DFT results

| Compound | Symmetry | System | Method | Remark | Result |
|---|---|---|---|---|---|
| potassium rhodium selenide KRhSe<sub>2</sub> | P-3m1 | (10-10) slab, 9.9 Å film | HSEsol | - | theoretical band gap 1.2 eV |
| Cr<sub>2</sub>FeAl intermetallic | F-43m | (110) slab, 6.0 Å film | WC | doubtful | density of states within about 0.2 eV of the Fermi level 0.919 states/eV per atom; spin polarisation near the Fermi level -23.26 %; largest spin moment on one atom 2.678 μB |
| beryllium zinc sulfide BeZnS<sub>2</sub> | Cm | (11-20) slab, 7.2 Å film | HSE06 | - | theoretical band gap 4.3 eV |
| HgGeSe | Pmn21 | (110) surface, 13.3 Å film | r²SCAN | - | theoretical smallest direct gap 0.850 eV |
| MoSi2-type Cr<sub>2</sub>Al | - | germanium replacing aluminum, 1 in 9 | r²SCAN | - | substitution energy 0.3 eV |
| Ta<sub>2</sub>Pd<sub>3</sub> intermetallic | I4/mmm | (110) slab, 4.0 Å film | HSEsol | - | work function 4.3 eV |
| Ni<sub>3</sub>CuAl<sub>4</sub> intermetallic | Im-3m | cadmium replacing aluminum, 1 in 16 | HISS | - | density of states within about 0.4 eV of the Fermi level 0.247 states/eV per atom |
| TeSe<sub>5</sub> | C2 | (100) slab, 10.5 Å film | rev-vdW-DF2 | - | theoretical smallest direct gap 0.878 eV |
| Y2Ir3AuSi4 | C222 | neutral Au vacancy, 40-atom cell | TASK | - | density of states within about 0.4 eV of the Fermi level 0.428 states/eV per atom |
| titanium vanadium carbide TiV<sub>2</sub>C | Cmcm | (010) slab, 4.3 Å film | r²SCAN | - | work function 4.0 eV |
| SnCoGe | F-43m | (110) surface, 14.5 Å film | PBEsol | - | surface energy 1.1 J/m2 |
| LaRhPdSbAs | P4/nmm | neutral vacant rhodium site, 30-atom cell, from the pure elements | rev-vdW-DF2 | doubtful: it includes the strain energy of another functional's geometry | defect formation energy 1.0 eV |